DFT results

* Cu3GeP7 in P21/m, #11: HSE06 with spin-orbit coupling where it matters, averaged at 300 K, over all directions average effective mass of holes with the HSE06 hybrid functional 0.53 m0
* Cu3Ag2 in P4/m, #83: r2SCAN crystallographic density D_x 9.75 g/cm3, energy above the convex hull of competing phases 117 meV/atom, cohesive energy 3.37 eV/atom, D(E_F) 0.25 per eV per atom
* MgCd2Se2S in Imm2, #44: r²SCAN+rVV10 net magnetic moment μ 0.00 μB/atom
* La3BiO7 in Cmcm: r²SCANh formation energy -2.94 eV/atom
* Fe5Ni in Cmmm, #65: r2SCAN atomic volume 11.6 Å³/atom
* Mg3Zn3Ga8 in Immm, (011) surface: r2SCAN surface energy γ 0.69 J m-2
* In2AlP3 in I-4m2, #119, Zn incorporated on the In sublattice (ZnIn): a hydrogen-like model (on r²SCAN's band mass) (remark: a hydrogen-like estimate) deepest defect level measured from the nearest band edge 0.05 eV, acceptor charge transition level referenced to the VBM 0.05 eV
* CuAlGeTe4 in I-4, (100) surface: r²SCAN+rVV10 ionisation energy 4.74 eV